Calculated properties

| Crystal | Case | Method | Remark | ΔEf [eV] |
|---|---|---|---|---|
| As2S3 | neutral As vacancy defect (site 3 of 4) in a sheet, supercell of 20 atoms, under sulfur-rich conditions | GGA-PBE | doubtful: it includes the strain energy of another functional's geometry | 1.03 |